BiSbO4 (P-1), at 5 GPa by DFT (LDA) -> relative enthalpy ΔH vs. the P-4m2 polymorph -245.4 meV/atom
SiZrO$_4$ (Cmmm), at 3 GPa by rigid-ion Morse (force field) -> relative enthalpy ΔH vs. the P-4m2 polymorph -495.7 meV/atom